DFT results

delafossite copper indium oxide by hybrid DFT (HSE06) (remark: or more) → smallest HSE06 direct gap between the first and second conduction bands near the band edge 3 eV
KLiZn<sub>3</sub>O<sub>4</sub> (space group #8) by hybrid DFT (HSE06) (remark: or more) → smallest HSE06 direct gap between the first and second conduction bands near the band edge 3 eV